Simulation summary

Q: What does r2SCAN+rVV10 give for trigonal CoMnS2 in P3m1, no. 156?
A: The net magnetic moment μ is 0.00 μB/atom.